{"compound": "2H-AlN", "system": "N self-interstitial adjacent to Al-site Si, charge -1, spin 1/2, about C1 symmetry, nucleus: Al with 4 N at 1.89 to 1.93 Å, 2.7 Å from the atom with the most spin", "method": "HSE06", "remark": "this charge is never the stable one; the isotropic part lacks core polarization", "principal ²⁷Al hyperfine coupling of smallest magnitude [MHz]": 7.75, "principal ²⁷Al hyperfine coupling of second-largest magnitude [MHz]": -11.1, "largest-magnitude principal value of the ²⁷Al hyperfine tensor [MHz]": -11.2}